When rhombohedral WLi6O6 (space group #148) is calculated with HSE06, the calculated band gap is 5.0 eV. When Ba2Ru2AsPF2 (space group Imma) is calculated with sX-LDA, the calculated band gap is 0.0 eV.